Computed values

formula  symmetry  case  theory  remark  result
hexagonal SiC (carborundum)  P63mc  Ni_i at the Si-terminated core of the 90° Shockley partial of a basal-plane dislocation, 4H polytype, Burgers vector 1/3⟨1-100⟩, line along ⟨11-20⟩, glide plane (0001), core structure: glide set, with the single-period reconstruction, one defect per 12.3 Å of line  r²SCAN  this method missed its lab check in Si; the clean core has a lower form, which was corrected for  defect–dislocation interaction energy, attraction counted as positive, Fermi energy 0.51 eV above the valence band edge 2.35 eV; defect–dislocation interaction energy, attraction counted as positive, Fermi energy 2.07 eV above the valence band edge 2.02 eV
amorphous In-Ga-O with In:Ga = 2:1  -  In atom (with a share of the trapped electrons; neighbours O at 2.15, 2.15, 2.23, 2.25 and 2.33 Å; nearest metal In at 3.07 Å; 2.63 Å from the defect) at interstitial H (charge -1; as a hydroxyl; nearest metals In at 2.6 Å, In at 2.6 Å, Ga at 2.8 Å, Ga at 2.9 Å and In at 2.9 Å)  r²SCAN  not checked against measurements; a learned potential made the glass; it may ionize in a larger cell; metals trap two of the electrons, and in HSE06 such forms are almost never as stable as charge +1; includes a lasting rearrangement of the glass; without the cell's charged background, about 0.2 eV higher per unit of positive charge; with the core hole its sign may differ  initial-state contribution to the In 1s binding energy shift from the average over In atoms in the defect-free film 0.07 eV; In 1s BE shift (initial state only, same atom, defective minus pristine) 0.55 eV
hydroxylated m-HfO2(-111) with 2.3 terminal and 2.3 bridging OH groups per nm²  -  band of the skeletal bend at CH bonded to two C and Hf (mixed with the bend of CH bonded to two C and Hf; skeletal bend at Hf bonded to 10 C, Cl and O; the higher in wavenumber of 2 such; 4 modes per cell) at the reacting site after the step O-H* + HfCp2Cl2 → O-Hf(C5H5)2Cl* + HCl, computational cell 1.3 nm² in area  r2SCAN+rVV10  the product may have lower forms  contribution of the assigned motion to the band 56 %
bare TiN(100)  -  Ge atom (bonded to 4 Cl) of intact adsorbed GeCl4, coverage 0.86 per nm²  PBEsol ΔSCF on r2SCAN+rVV10 geometries  its lab check passed, but had no case like this; partly dissociated, with a bond stretched by over 18%; a 3p hole stands in for the 3d one  Ge 3d5/2 binding energy (referenced to the Fermi level, calibrated to one measured line) 30.74 eV
initially clean Ir(100) after adsorption of 3.4 Br atoms per nm²  -  reaction HBr(g) → Br(surface) + 1/2 H2(g), periodic surface cell, 1.18 nm² in area  rev-vdW-DF2//r2SCAN+rVV10  r2SCAN+rVV10 missed its lab check  integral reaction energy at this coverage, averaged from zero coverage -1.56 eV
orthorhombic Si2CN4 (silicon carbodiimide nitride)  Aea2  substitutional vanadium impurity at the Si site  r2SCAN with HSE06 band edges  less sure for a partly filled d or f shell; the carriers may be the host's own; a charge may not be stable; the host's gap may be too narrow; this method missed its lab check  transition level ε(1−/2−) measured from the VBM 5.22 eV; transition level ε(1−/2−) measured down from the CBM 0.55 eV
rutile tin(IV) oxide  P42/mnm  N–N defect pair (N_O–N_O), charge -1, spin 1/2, about Cs symmetry, nucleus: Sn with 5 O at 2.04 to 2.09 Å and 1 N at 2.10 Å, 2.1 Å from the atom with the most spin  r2SCAN on HSE06 geometries  the isotropic part lacks core polarization  isotropic ¹¹⁹Sn hyperfine coupling constant A_iso 314 MHz; ¹¹⁹Sn dipolar hyperfine coupling T (A∥ = a_iso + 2T) 9.65 MHz
La- and Ta-codoped o-ZrO2 (Pca2₁), La at 6.25% and Ta at 6.25% of the cation sublattice  -  (001) layer under equibiaxial strain of -2%, one Zr28La2Ta2O64 special quasi-random cell, domain-wall-free switching through Pbcm with oxygen displaced across the cation layers  LDA  not checked against measurements  activation barrier for ferroelectric switching 110.1 meV per formula unit; total energy change on polarization reversal with the dopant configuration frozen -0.3 meV per formula unit; P_s = ΔP/2 along the c axis 68.3 μC/cm2
gas-phase abstraction Rh(EtCp)(chd) + Br → Rh(cyclo[CH2CHCHCHCHCH])(EtCp) + HBr  -  chd: 1,3-cyclohexadiene  PW6B95-D3(BJ)//ωB97X-D3(BJ)  the same calculation in ωB97M-V missed its lab check on transition metals' reaction enthalpies  ΔH of reaction at 298 K -29.8 kJ mol⁻¹
AlN(10-10) with 1 ML OH atop surface Al and 1 ML H atop surface N (one per site)  -  band of the O-H stretch of weakly hydrogen-bonded OH bonded to Al (one mode per cell) at the reacting site after the step O-H* + MoO2Cl2 → O-MoO2Cl* + HCl, computational cell 0.9 nm² in area  r2SCAN+rVV10  the product may have lower forms  harmonic frequency 3778 cm^-1; harmonic frequency with H replaced by D 2750 cm^-1
gaseous Fe(CO)4(NCMe)  -  name: (acetonitrile)tetracarbonyliron  ωB97M-V//ωB97X-D3(BJ)  not checked against measurements; the double hybrid and the other functionals disagree; the ion may have a lower form  AEA (anion consists of loosely bound fragments) 1.51 eV
C-type yttrium sesquioxide  -  N–vacancy defect pair (N_O–V_Y), charge -1, spin 1/2, on the Y site with 6 O at a mean 2.28 Å, about C1 symmetry, nucleus: O with 4 Y at 2.26 to 2.34 Å, 2.89 Å from the atom with the most spin  r2SCAN on HSE06 geometries  this charge is never the stable one  e²qQ/h for ¹⁷O -1.03 MHz; Voronoi spin population of the atom 0.025 electrons
HfZrO4 (hafnium zirconate)  Pc  Ga–W defect pair (Ga_Hf–W_Hf), polar orthorhombic phase, Hf and Zr in alternate (001) planes, charge -2, spin 3/2, about C1 symmetry, nucleus: Ga with 6 O at 1.93 to 2.19 Å, part of the defect, 3.52 Å from the atom with the most spin  r2SCAN on HSE06 geometries  the isotropic part lacks core polarization; in a test radical the isotropic part was over 25% off the all-electron value  ⁶⁹Ga isotropic hyperfine coupling 37.9 MHz; Ga-69 dipolar hyperfine constant A_dip (A∥ = A_iso + 2A_dip) 0.62 MHz
stepped Ag(100) surface with a single Mn adatom at a close-packed step  -  -  transition-state theory on RPBE with r2SCAN+rVV10's prefactor  the same calculation in r2SCAN+rVV10 missed its lab check on barriers  step-down hop rate per path at 25 °C 730 s⁻¹; step-down hop rate per path at 100 °C 65000 s⁻¹; step-down hop rate per path at 250 °C 1.1e+07 s⁻¹; step-down hop rate per path at 400 °C 1.9e+08 s⁻¹
zinc blende indium monophosphide  -  substitutional S impurity at the P site (S_P), lowest-energy configuration for each charge state  r²SCAN  -  diagonal component of the isotropic elastic dipole tensor, P_11 = P_22 = P_33 (charge state +1, E_F at VBM, positive for lattice expansion) 1.2 eV
amorphous Ga-Zn-O with Ga:Zn = 1:5  -  O atom (bonded to 4 Zn; 3.83 Å from the defect) at an O vacancy holding two H (charge +2; as one H on metal and a hydroxyl; the missing O was bonded to 1 Ga and 3 Zn; nearest metals Ga at 1.8 Å, Zn at 1.9 Å, Zn at 2.5 Å, Ga at 3.2 Å and Zn at 3.2 Å)  LAK on r2SCAN geometries  such values missed their lab check; a learned potential made the glass  ¹⁷O quadrupole coupling C_Q (eQV_zz/h) 1.70 MHz
reaction Rh(EtCp)(cod)* + O* → Rh(EtCp)* + cyclo[CH(O)CH2CH2CHCHCH2CH2CH]* on Rh(100)  -  cod: 1,5-cyclooctadiene  harmonic transition-state theory on RPBE//rev-vdW-DF2  only an estimate, as no saddle converged  log₁₀(k_−1/s⁻¹), reverse step, per site with θ = 1 for each reacting adsorbate, T = 300 °C -29.6
clean (111) surface of platinum  -  band of the antisymmetric Pt-O stretch of O bonded to three Pt (2 modes per cell) at the reacting site after the step RuO4 → RuO3* + O*, computational cell 1.1 nm² in area  r2SCAN+rVV10  the product may have lower forms  mean bond distance of the stretching bonds 2.033 Å; longitudinal interatomic force constant (Cartesian IFC) of the bond 8.2 eV/Å²
wurtzite GaN  P63mc  Ca on Ga's site next to a vacancy of Ga, net spin 2 μB at charge -2 and 1 μB at charge -3  r²SCAN  one charge is never the lowest (negative U); the pair isn't bound at some charges  configuration coordinate displacement ΔQ for the -2/-3 transition 1.37 amu^½ Å; largest atomic displacement between the -2 and -3 charge states 0.08 Å
amorphous Ga-Zn oxide (Ga:Zn = 1:1)  -  O atom (bonded to 4 Zn at 1.92 to 2.03 Å), defect-free, quenched sample 3  r²SCAN  such values missed their lab check; a learned potential made the glass  ¹⁷O quadrupole coupling C_Q (eQV_zz/h) -2.67 MHz; electric field gradient asymmetry parameter 0.39
tetragonal ZnMgSe2  P-4m2  Ta at an interstitial site (Ta_i), alloy with ordered site occupancies  DD-RSH-CAM  a lower state may be missing; this method missed its lab check on levels  spectral width of the emission at T = 300 K (h⁺ capture, initial q = +1) 0.45 eV
amorphous In-Zn-O with In:Zn = 1:1  -  O atom (of a hydroxyl; neighbours In at 2.19 Å (which has 5 O), In at 2.27 Å (6 O), In at 2.29 Å (6 O); H at 0.987 Å; 0.99 Å from the defect) at interstitial H (charge +1; as a hydroxyl; nearest metals In at 2.6 Å, In at 2.7 Å, In at 2.8 Å, Zn at 3.0 Å and In at 3.1 Å)  HSE06 ΔSCF on r2SCAN geometries  a learned potential made the glass; without the cell's charged background, about 0.2 eV higher per unit of positive charge  core-electron binding energy shift ΔCEBE of O 1s from the O mean in the defect-free film 1.54 eV
amorphous InGaZnO4 with 6.9 OH groups per square nanometer  -  reaction O-Hf(C5H5)(NMe2)2* + H2O → O-Hf(C5H5)(NMe2)(OH)* + HNMe2 (co-reactant's ligand exchange; following O-H* + HfCp(NMe2)3 → O-Hf(C5H5)(NMe2)2* + HNMe2; the grafted Hf is bonded to two O of the surface), slab model with a 1.16 nm² lateral cell  RPBE//r2SCAN+rVV10  not checked against measurements; one patch of a glass that a learned potential made  reactant adsorption energy (negative if bound) -0.28 eV; ΔE_rxn from the separated reactants to the separated products 0.03 eV; energy change from the separated reactants to the separated products, at the energetically preferred site found -1.06 eV; pre-desorption reaction energy, from separated reactants to adsorbed products -0.56 eV; desorption energy of the gas-phase product 0.58 eV
initially clean Si(111)-(2×2) adatom–rest-atom surface after adsorption of 15.6 Cl atoms per nm²  -  periodic surface cell, 1.53 nm² in area  rev-vdW-DF2//r2SCAN+rVV10  a rebuilt layer, which a real surface needn't reach; r2SCAN+rVV10 missed its lab check on level shifts  ΔE_vac vs. the unmodified surface (referenced to the potential deep in the slab) 1.02 eV
HF/hydroxylated m-ZrO2(001), θ(HF) = 5.6 nm⁻², bridging OH before adsorption 7.5 nm⁻²  -  periodic surface cell, 1.07 nm² in area  rev-vdW-DF2//r2SCAN+rVV10  a lower structure may exist; a rebuilt layer, which a real surface needn't reach  ΔE_vac vs. the unmodified surface (referenced to the potential deep in the slab) -0.17 eV
amorphous In-Ga-Zn oxide (In:Ga:Zn = 1:1:2)  -  Ga atom (bonded to 5 O; 3.56 Å from the defect) at interstitial H (charge -1; as H on metal; nearest metals Zn at 1.7 Å, Ga at 1.7 Å, Zn at 2.6 Å, Ga at 3.2 Å and In at 3.3 Å)  r²SCAN  such values missed their lab check; a learned potential made the glass; usually not the lowest form at this charge; includes a lasting rearrangement of the glass  ⁷¹Ga quadrupolar coupling constant C_Q -3.8 MHz; electric field gradient asymmetry parameter 0.81
α-cristobalite SiO2(101) surface with 4.9 single silanol groups/nm²  -  reaction Ga-O-H* + SiCl4 → Ga-O-SiCl3* + HCl (next cycle's ligand exchange; following O-H* + GaMe3 → O-GaMe2* + CH4 and then O-GaMe2* + H2O → O-GaMe(OH)* + CH4 and then O-GaMe(OH)* + H2O → O-Ga(OH)2* + CH4; the grafted Ga is bonded to one O and one OH of the surface), simulation box cross-sectional area: 1.63 nm2  r2SCAN+rVV10  the saddle covers only part of the step; the starting surface has a lower form  saddle-point distance R(H···Cl) of the bond formed in the reaction 2.45 Å; saddle-point distance R(Si···O) of the bond formed in the reaction 2.20 Å; TS bond length of the scissile O-H bond 0.97 Å; TS bond length of the scissile Si-Cl bond 2.05 Å
amorphous In-Ga-O with In:Ga = 1:2  -  In atom (bonded to 6 O; to 5 O without the defect; 3.56 Å from the defect) at interstitial H (charge -1; as a hydroxyl; nearest metals Ga at 2.3 Å, In at 2.5 Å, In at 2.5 Å, In at 2.8 Å and Ga at 3.1 Å)  r²SCAN  not checked against measurements; a learned potential made the glass; metals trap two of the electrons, and in HSE06 such forms are almost never as stable as charge +1; includes a lasting rearrangement of the glass; without the cell's charged background, about 0.2 eV higher per unit of positive charge; with the core hole its sign may differ  initial-state contribution to the In 1s binding energy shift from the average over In atoms in the defect-free film -0.33 eV; In 1s BE shift (initial state only, same atom, defective minus pristine) 0.12 eV
vitreous Nb2O5  -  one triplet O2 molecule, most stable location in one simulation box, center-to-nearest-atom distance in undisturbed glass: 1.17 Å, shortest O···O contact: 2.67 Å  rev-vdW-DF2 on r2SCAN+rVV10 geometries  not checked against measurements; a learned potential made the glass; bonds of the glass change; the search can miss sites where the gas takes an electron or reacts; counted from a lower form of the glass  E(host + dissolved gas) − E(host) − E(free gas) 0.04 eV
orthorhombic Hf0.5Zr0.5O2(100) on amorphous SiO2  -  O atom (bonded to 1 Si at 1.73 Å, 1 Zr at 2.14 Å and 1 Hf at 2.14 Å; 5.4 Å from the defect's centre; 0.3 Å into the amorphous SiO2 from the interface) at interstitial H (charge -1; 0.4 Å into the amorphous SiO2 from the interface) in a stack  r2SCAN ΔSCF on HSE06 geometries  atoms' shifts narrowly missed their lab check; one small model of the interface; the alloy is an ordered stand-in  change in the same atom's O 1s binding energy on introducing the defect -0.20 eV
amorphous In-Ga-Zn-O (In:Ga:Zn = 4:1:1)  -  Zn atom (bonded to 5 O; 3.37 Å from the defect) at interstitial H (charge +1; as a hydroxyl; nearest metals Zn at 2.5 Å, In at 2.6 Å, In at 2.6 Å, In at 3.3 Å and Zn at 3.4 Å)  r²SCAN  such values missed their lab check; a learned potential made the glass; the sign means little, as η is near 1  ⁶⁷Zn quadrupole coupling C_Q (eQV_zz/h) 6.3 MHz; electric field gradient asymmetry parameter 0.97
tetragonal ZrSiO4 (zirconium(IV) silicate)  I41/amd  F–vacancy defect pair (F_O–V_O), net charge +1 e  r²SCAN  such values missed their lab check; the frozen core may make Si's shifts 10 to 20% too large  initial-state Si 2p core-level binding energy shift relative to the pristine crystal for an atom 0.9 Å from the defect center 0.42 eV